MgAl₂O₄ (space group #160), -2.4% axial strain in the [112̄0] direction by hybrid DFT (HSE06) → calculated min. direct gap 6.663 eV, strain energy per atom 5.155 meV atom⁻¹, longitudinal stress in uniaxial tension (+) or compression (−) -7.414 GPa
PdSe₂Br₆ (space group #2) by optB88-vdW → calculated min. direct gap 0.883 eV